- Sc-doped polar orthorhombic HfO2 (Pca2₁) with Sc on 6.25% of cation sites and charge-compensating vacancies on 1.56% of O sites, single-domain (001) epitaxial film at -2% in-plane biaxial strain, single Hf30Sc2O63 SQS, 1 ∥ long axis, 3 ∥ polarization defined relative to the fluorite phase: DFT (LDA) (remark: not checked against measurements) clamped-film piezoelectric coefficient d33,f along the film normal -1.81 pm/V
- MIM structure with a monoclinic HfO2(010) dielectric and TiN(001) electrodes, O vacancy (2.0 Å into the monoclinic HfO2(010) from the electrode's outer plane; nearest its centre are Hf at 1.7 Å, Hf at 1.8 Å and O at 2.0 Å) in a stack: PBEsol on r2SCAN geometries (remark: atoms' shifts narrowly missed their lab check; one small model of the interface; the stack has a lower, rebuilt form) defect-induced O 1s core-level binding-energy shift without final-state effects, for an individual atom 3.0 Å from the defect centre 0.14 eV, defect-induced O 1s core-level binding-energy shift without final-state effects, for an individual atom 3.2 Å from the defect centre -0.06 eV, defect-induced O 1s core-level binding-energy shift without final-state effects, for an individual atom 3.3 Å from the defect centre -0.02 eV, defect-induced Ti 2p core-level binding-energy shift without final-state effects, for an individual atom 3.5 Å from the defect centre -0.06 eV, defect-induced Ti 2p core-level binding-energy shift without final-state effects, for an individual atom 3.6 Å from the defect centre -0.02 eV
- InP (F-43m), ordered alloy with Ga on 1 of 4 In sites, neutral In3GaP4 cell of symmetry P-43m, in shear on (111) along [11-2], other stresses relaxed: DFT-r2SCAN volume strain εV under 1.4% applied shear strain 0.0 %, volume strain εV under 3.5% applied shear strain -0.1 %, volume strain εV under 7% applied shear strain -0.2 %, volume strain εV under 10.5% applied shear strain -0.3 %, volume strain εV under 14% applied shear strain -0.6 %, volume strain εV under 17.5% applied shear strain -0.9 %
- single Mo adatom on one layer of pseudomorphic W on Ru(0001): RPBE (remark: not checked against measurements; the added element's arrangement is assumed) lowest hopping diffusion barrier 0.256 eV
- Cu2O(100) with 5.6 bridging OH per nm² (a model of copper's native oxide), carrying the product of Mo(CO)6 → Mo(CO)5* + CO, reaction Mo(CO)5* + H2 → Mo(CO)5(H2) (which leaves the surface), in-plane cell area 1.43 nm², pressure of the gas 10 Pa: transition-state theory on rev-vdW-DF2//r2SCAN+rVV10 (remark: not checked against measurements; an upper limit) kB T² d ln k/dT for the reaction from the adsorbed state at 250 °C 0.70 eV, log k (base 10, k in s⁻¹) for the surface reaction from the adsorbed state at 250 °C 4.1, log10 of the reverse rate constant in s⁻¹ at 250 °C 10.0, base-10 logarithm of the reactive sticking coefficient, 250 °C -8.1
- gaseous TeOF3⁻, singlet, anion of: trifluorooxotellurium: ωB97X-D3(BJ) ZPE correction 0.225 eV, lowest harmonic wavenumber ν̃_min 152 cm-1, highest harmonic vibrational frequency 919 cm-1
- gaseous Ta(NtBu)Cl, name: (tert-butylimido)chlorotantalum: binary-encounter-Bethe (BEB) theory on Hartree-Fock orbitals with an ωB97M-V threshold (remark: not checked against measurements; Hartree-Fock's electronic state may differ from DFT's; spin-contaminated) total electron-impact ionization cross section at the peak 20.8 Å², energy of the electron-impact ionisation cross-section maximum 71 eV
- WSi2 (I4/mmm, no. 139), randomly distributed Si vacancies, 5% of Si sites, equivalent to 3.2 per 100 total lattice sites, no thermal vibrations, isotropic average: r2SCAN + Kubo-Greenwood on PBEsol geometries (remark: not checked against measurements; the host has few or slow carriers, so it may be off severalfold) ρ0 103 micro-ohm cm, residual resistivity per unit defect concentration 32 μΩ cm per % of sites
- free-standing HfO2 slab (parent phase: antipolar orthorhombic Pbca, orientation: (100), cation layers: 2), hkl relative to a 10.0 Å × 5.2 Å × 5.0 Å cell, unpassivated: r2SCAN+rVV10 (remark: not checked against measurements) cation layer 1–2 spacing (surface layer = 1, avg. of both sides) 2.131 Å
- amorphous In-Ga-Zn-O (In:Ga:Zn = 1:1:4), O atom (bonded to 1 In, 1 Ga and 1 Zn; 3.04 Å from the defect) at an O vacancy (charge 0; the missing O was bonded to 1 In, 1 Ga and 1 Zn; nearest metals In at 1.1 Å, Zn at 1.8 Å, Ga at 2.9 Å, Zn at 3.1 Å and Zn at 3.3 Å): DFT-r2SCAN (remark: such values missed their lab check; a learned potential made the glass) electric quadrupole coupling constant C_Q of the O-17 nucleus 4.09 MHz, asymmetry parameter of the nuclear quadrupole interaction 0.68
- excess Zn atom dissolved in fluorosilicate glass (SiOF) at 7% F, charge 0 e, most stable site in each amorphous cell, cell-averaged: DFT-r2SCAN (remark: this method missed its lab check; the glass is a bond-switching model) distance from Zn to its nearest neighbor 3.13 Å
- gas-phase reaction (CH3)3CNH2 → CH3C(CH3)NH2 + CH3: r2SCAN-D4//PBE0-D3(BJ) enthalpy of reaction at 298 K 301.3 kJ/mol
- HfF4(100) with a single HfF4 unit added, reaction HfBr* + F* + SiBr4(g) → HfBr2* + SiFBr3(g) at the added Hf atom (originally bonded to 6 F), cell area 1.52 nm²: r2SCAN+rVV10 (remark: not checked against measurements) ligand-uptake reaction energy -0.27 eV
- SiO2 glass with six Si atoms per OH group (represented by Si36O75H6), reaction Si-OH + H2O → Si-OH + H2O of one molecule with one Si-OH bond, minimum encountered when sampling such bonds: rev-vdW-DF2 on r2SCAN+rVV10 geometries (remark: the same calculation in r2SCAN+rVV10 missed its lab check on reaction energies; the glass is a bond-switching model; an exchange, so it measures only a rearrangement of the glass) reaction energy ΔE (from the isolated molecule and bare glass, byproduct released as gas, negative if favorable) -0.08 eV
- the gas-phase dissociative ionization e⁻ + PFCl2 → PFCl + Cl⁺ + 2 e⁻: r2SCAN-D4//ωB97X-D3(BJ) (remark: not checked against measurements) thermodynamic threshold energy at 0 K 16.48 eV
- gas-phase reaction AlH2(OEt) → AlH2 + OEt: a collision-limit estimate on ωB97M-V//PBE0-D3(BJ) (remark: not checked against measurements) common logarithm of an upper bound on the high-pressure-limit rate constant in s⁻¹ at 200 °C -34.8, common logarithm of an upper bound on the high-pressure-limit rate constant in s⁻¹ at 300 °C -25.5, common logarithm of an upper bound on the high-pressure-limit rate constant in s⁻¹ at 400 °C -19.0
- a-In-Ga-O (cation ratio In:Ga = 3:1), In atom (bonded to 6 O; 2.87 Å from the defect) at interstitial H (charge -1; as a hydroxyl; nearest metals In at 2.6 Å, Ga at 2.8 Å, Ga at 2.8 Å, In at 2.9 Å and Ga at 3.0 Å): DFT-r2SCAN (remark: not checked against measurements; a learned potential made the glass; it may ionize in a larger cell; metals trap two of the electrons, and in HSE06 such forms are almost never as stable as charge +1; without the cell's charged background, about 0.2 eV higher per unit of positive charge; with the core hole its sign may differ) initial-state In 1s core-level shift (CLS) from the mean In binding energy in the defect-free film -0.09 eV, initial-state chemical shift of the In 1s XPS binding energy from the same atom's defect-free value -0.14 eV
- conversion of adsorbed AlH3Br and adsorbed TiBr3 into adsorbed TiHBr3 and adsorbed AlH2Br on Al-terminated Al3Ti(110): r2SCAN+rVV10//rev-vdW-DF2 (remark: the same calculation in rev-vdW-DF2 missed its lab check; may include the slab's own magnetism; the program warned about an electronic state; no saddle was found on the path) top of the proposed energy profile, referenced to the individually adsorbed reactants 0.37 eV
- α-cristobalite SiO2(101) surface with a coverage of 4.9 F/nm², etch step (*O)3SiF + ClF3(g) → (*O)2SiF2 + *OClF2 (ClF3 breaking the Si-O back bond), in-plane cell area of 1.63 nm²: HSE06-D3(BJ)//r2SCAN+rVV10 with a CCSD(T) cluster correction (remark: not checked against measurements; other bonds change too) product energy relative to the separated reactants 0.39 eV
- the gas-phase dissociative electron attachment e⁻ + AuMe2(PMe3) → AuMe2⁻ + PMe3: B2GP-PLYP-D3(BJ)//ωB97X-D3(BJ) (remark: not checked against measurements) thermodynamic threshold energy at 0 K -1.43 eV
- C3H6NO2⁻ binding to [Ru(H2O)6]³⁺ in water to give [Ru(C3H6NO2)(H2O)4]²⁺ with release of 2 H2O, ligand, in any protonation state: L-alaninate: ωB97M-V/C-PCM//B3LYP-D4 with no outer waters (remark: the same calculation in ωB97M-V/SMD missed its lab check) log10 of the stability constant at 25 °C 39.7
- elementary step AlHCl* → AlH* + Cl* on the Al-terminated (110) surface of γ-TiAl: harmonic transition-state theory on optB88-vdW//rev-vdW-DF2 (remark: the same calculation in rev-vdW-DF2 missed its lab check on barriers) lg(k_fwd/s⁻¹) at 200 °C 10.3, lg(k_fwd/s⁻¹) at 300 °C 10.8, lg(k_fwd/s⁻¹) at 400 °C 11.1, log10 of the reverse reaction rate per site in s⁻¹ at unit coverages and 300 °C 11.9
- H at an interstitial site in amorphous In-Ga oxide (In:Ga = 2:1 at. ratio), 180-atom supercell, sample 6: HSE06 (relaxed in HSE06) (remark: a learned potential made the glass; not checked against measurements; the RPA puts such levels lower in energy) level depth EC − ε(+1/-1) with each charge at its own most stable site (charge -1 limited to the hydride form) -1.01 eV, (+1/-1) charge transition level below the conduction band minimum, between the most stable site of each charge state -0.50 eV
- bare W(110), C atom (in C2H6N; bonded to 3 H and N; one of 4 alike) of reacted Sn(NMe2)4 (split into C4H12N2Sn (on W) and 2 × C2H6N (on W)), coverage 0.88 per nm²: RPBE ΔSCF on r2SCAN+rVV10 geometries (remark: its lab check passed, but had no case like this; other products may be lower) binding energy of the C 1s photoemission line (zero at the Fermi level, calibrated using one measured line) 285.36 eV